interstitial H in amorphous In-Al-Zn-O with an In:Al:Zn atomic ratio of 3:1:2, structure 4, 154 atoms per cell, EF = EC, μ = ½E(H2)
functional: HISS
remark: a learned potential made the glass; not checked against measurements
formation energy of the energetically most favourable site, charge +1: -0.84 eV
formation energy at the energetically preferred site for net charge -1, taking only the hydride form for the -1 state: 0.52 eV

interstitial H in amorphous In-W-Zn oxide (In:W:Zn = 3:1:2), 155-atom sample no. 3, Fermi level at the conduction band minimum, against ½H2
functional: DD-PBE0
remark: a learned potential made the glass; not checked against measurements
formation energy of the energetically most favourable site, charge +1: -0.47 eV
formation energy at the energetically preferred site for net charge -1, taking only the hydride form for the -1 state: -0.14 eV

interstitial H in amorphous In-W oxide (In:W = 5:1), 165-atom sample no. 3, Fermi level at the conduction band minimum, against ½H2
functional: HSE06 (relaxed in HSE06)
remark: a learned potential made the glass; not checked against measurements
formation energy of the energetically most favourable site, charge +1: -0.70 eV
formation energy at the energetically preferred site for net charge -1, taking only the hydride form for the -1 state: 0.37 eV
energy of formation at the most favourable site as a hydroxyl group with two neighbouring trapped electrons (charge -1): -0.62 eV

interstitial H in amorphous In-Ga-Mg oxide (In:Ga:Mg = 1:1:1), 154-atom sample no. 1, Fermi level at the conduction band minimum, against ½H2
functional: HSE06
remark: a learned potential made the glass; not checked against measurements
formation energy at the energetically preferred site for net charge -1, taking only the hydride form for the -1 state: 0.44 eV

H_i in a-In-W-O (In:W = 14:1), structure 4, 156 atoms per cell, EF = EC, μ = ½E(H2)
functional: HSE06
remark: a learned potential made the glass; not checked against measurements
formation energy of the energetically most favourable site, charge +1: -1.49 eV
formation energy at the energetically preferred site for net charge -1, taking only the hydride form for the -1 state: 0.85 eV

vacant O site in amorphous In–Ga–Zn oxide (In:Ga:Zn = 10:1:1), structure 1, 177 atoms per cell, EF = EC, μ = ½E(O2)
functional: HSE06
remark: a learned potential made the glass; not checked against measurements
formation energy of the energetically most favourable site, charge +2: 1.06 eV